Calculated properties

We ran HSEsol on a sheet of CoC2N2S2 in C2/m (1 layer) and found that its maximum site-projected spin moment is 0.889 μB.

When ordered In0.5Ga0.5As0.5P0.5 in Pmn21 is calculated with optB88-vdW, the E_form is -0.29 eV per atom.